r2SCAN meta-GGA gives Ba2SrZr3O9 (Amm2) (remark: doubtful) a direction-averaged hole mass mh (harmonic mean) of 1.310 m₀.
DFT (PBE) gives AlNbO4 (P-4m2) (remark: doubtful) a direction-averaged hole mass mh (harmonic mean) of 1.046 m₀.
WC gives marcasite-type RuAs2 (+3% biaxial strain in the (001) plane) (remark: doubtful) a direction-averaged hole mass mh (harmonic mean) of 1.099 m₀.
DFT (PBEsol) gives Rb4Pd3Ni3S8 (C2) (remark: doubtful) a direction-averaged hole mass mh (harmonic mean) of 3.425 m₀.
SCAN predicts that SrPbZrTiO6 (F-43m) (remark: doubtful) has a direction-averaged hole mass mh (harmonic mean) of 1.502 m₀.
r²SCAN+rVV10 predicts that ZrO2 (Pca21) has a direction-averaged hole mass mh (harmonic mean) of 1.938 m₀.
DFT (PBEsol) gives Mg3Hf2O7 (Cmc21) (+1.5% biaxial strain in the (001) plane) a direction-averaged hole mass mh (harmonic mean) of 0.942 m₀, an E(ε) − E(0) of 4.199 meV per atom and an average in-plane normal stress (+ tensile, − compressive) of 4.163 GPa.
PBEsol+D3 predicts that Ga2PAs (Pmn21) (+1% biaxial strain in the (001) plane) has a direction-averaged hole mass mh (harmonic mean) of 0.150 m₀.
r2SCAN meta-GGA predicts that GeBiSb3Te7 (P3m1) (remark: doubtful: the gap is so narrow that the bands may be inverted) has a direction-averaged hole mass mh (harmonic mean) of 0.038 m₀.
rev-vdW-DF2 predicts that PbSnO2 (Pma2) (+2% biaxial strain in the (001) plane) has a direction-averaged hole mass mh (harmonic mean) of 1.264 m₀, an E(ε) − E(0) of 3.628 meV per atom and an average in-plane normal stress (+ tensile, − compressive) of 1.714 GPa.
SCAN predicts that YScAlN3 (Imm2) (at 4 GPa) has a direction-averaged hole mass mh (harmonic mean) of 0.433 m₀.
DFT (PBEsol) predicts that Ba3SnTi2O9 (Cmmm) (remark: doubtful) has a direction-averaged hole mass mh (harmonic mean) of 1.227 m₀.
rev-vdW-DF2 predicts that PbGe3Se4 (Pm) (+3% biaxial strain in the (001) plane, other dimensions held) has a direction-averaged hole mass mh (harmonic mean) of 0.873 m₀, an E(ε) − E(0) of 10.92 meV per atom and an average in-plane normal stress (+ tensile, − compressive) of 2.252 GPa.
r2SCAN meta-GGA gives β-quartz SiO2 (+3% uniaxial strain along [1-100]) (remark: doubtful) a direction-averaged hole mass mh (harmonic mean) of 2.528 m₀ and an E(ε) − E(0) of 5.206 meV per atom.
LAK predicts that GeSnO3 (Amm2) has a direction-averaged hole mass mh (harmonic mean) of 1.570 m₀.
DFT (PBEsol) predicts that HfZr2TiO8 (C222) (-1% uniaxial strain along [100]) (remark: doubtful) has a direction-averaged hole mass mh (harmonic mean) of 2.922 m₀.